Simulation summary

formula & space group & theory & remark & result \\
\hline
AlMg$_2$CuSe$_4$ & I$\bar{4}$2m & DFT (r2SCAN) & - & shear modulus 22 GPa; Young's modulus 59 GPa \\
Mg2Zr2Ti & I4/mmm & DFT (r2SCAN) & - & net magnetic moment 0.00 μB per atom \\
Ga$_2$TeS$_2$ & I4$_1$md & DFT (r2SCAN) & - & electronic permittivity by r2SCAN 5.83 \\
GdNi7O12 & Im-3 & DFT (r2SCAN) & the magnetic order is undecided & net magnetic moment 0.00 μB per atom \\